DFT results

trigonal Ga2Zn2YSr in P-3m1, no. 164 was studied in hybrid DFT (HSE06), where its DOS within ~0.2 eV of E_F equals 0.326 states/eV per atom. Within DFT (PBEsol), rhombohedral ZrCaN2 in R-3m, no. 166 is found to have a mean atomic volume of 13.0 Å³/atom. InAl2N3 in P-3m1 (+1% uniaxial strain along [1-100]) was studied in hybrid DFT (HSE06), where its theoretical bandgap energy equals 3.76 eV. Within DFT (PBEsol), tetragonal NiFeV4 in P4/mmm, no. 123 is found to have a mean atomic volume of 12.0 Å³/atom. Within hybrid DFT (HSE06), monoclinic PdRb2AsP in P21/m, no. 11 is found to have a theoretical E_g^dir of 1.929 eV. Within r2SCAN+D3(BJ), monoclinic NbOFBr2 in C2, no. 5 is found to have a m_h* (harmonic average over directions) of 1.687 m₀. monoclinic Ga2PSb in Cm, no. 8 was studied in DFT (r2SCAN), where its wavenumber of the lowest-lying optical phonon at the Brillouin zone centre (negative if imaginary) equals 52.15 cm^-1. Within DFT (PBEsol), BaCuGa in P-6m2 (on the lattice of BaPdGa) (remark: doubtful) is found to have a direction-averaged Drude plasma frequency of 4.394 eV and an ω_p (basal plane) of 4.455 eV.